Q: What does PET-OMAD-S+D3(BJ) (machine-learned potential) give for Zn3SeTe2 (P3m1)?
A: The elastic modulus C44 is 20.43 GPa.

Task: estimate the PET-OMat-S (machine-learned potential) result for Ni2PCl (P3m1).
Answer: elastic modulus C44 16.86 GPa, Poisson's ratio from the Hill-averaged bulk and shear moduli 0.384, longitudinal sound speed in the polycrystalline material 4.305 km s⁻¹, transverse sound velocity vt of the polycrystalline aggregate 1.870 km s⁻¹ and θD from elastic constants 250.2 K

Task: estimate the PET-OMat-S (machine-learned potential) result for VTaHfC3 (P3m1).
Answer: elastic modulus C44 205.7 GPa, Poisson's ratio from the Hill-averaged bulk and shear moduli 0.219, longitudinal sound speed in the polycrystalline material 6.721 km s⁻¹, transverse sound velocity vt of the polycrystalline aggregate 4.030 km s⁻¹ and θD from elastic constants 598.9 K

Q: What does SevenNet-l3i5 (machine-learned potential) give for MgCd2Hg3S6 (P3m1)?
A: The elastic modulus C44 is 13.01 GPa, the Poisson's ratio from the Hill-averaged bulk and shear moduli is 0.365, the longitudinal sound speed in the polycrystalline material is 3.559 km s⁻¹, the transverse sound velocity vt of the polycrystalline aggregate is 1.643 km s⁻¹ and the θD from elastic constants is 185.7 K.

Task: estimate the vdW-DF-cx result for TlAlSb2 (P-4m2).
Answer: elastic modulus C44 25.93 GPa, Poisson's ratio from the Hill-averaged bulk and shear moduli 0.297, longitudinal sound speed in the polycrystalline material 3.412 km s⁻¹, transverse sound velocity vt of the polycrystalline aggregate 1.834 km s⁻¹ and θD from elastic constants 188.9 K

Task: estimate the MACE-MPA-0+D3(BJ) (machine-learned potential) result for LaYAl2O6 (P-3m1).
Answer: elastic modulus C44 117.4 GPa, Poisson's ratio from the Hill-averaged bulk and shear moduli 0.352, longitudinal sound speed in the polycrystalline material 6.673 km s⁻¹, transverse sound velocity vt of the polycrystalline aggregate 3.193 km s⁻¹ and θD from elastic constants 459.2 K

When Nb (Im-3m) is measured, the C44 is 28.73 GPa (bcc, single crystal, 300 K), the Poisson's ratio is 0.39 (298 K), the longitudinal speed of sound is 4.92 km/s (polycrystal, 293 K), the transverse speed of sound is 2100 m/s (bcc) and the Debye temperature is 277 K (low-temperature limit).
Task: estimate the r²SCAN result for niobium.
Answer: elastic modulus C44 11.42 GPa, Poisson's ratio from the Hill-averaged bulk and shear moduli 0.438, longitudinal sound speed in the polycrystalline material 4.885 km s⁻¹, transverse sound velocity vt of the polycrystalline aggregate 1.626 km s⁻¹ and θD from elastic constants 210.2 K

Q: What does EAM (force field) give for Ag3Au5 (I4/mmm)?
A: The elastic modulus C44 is 49.38 GPa.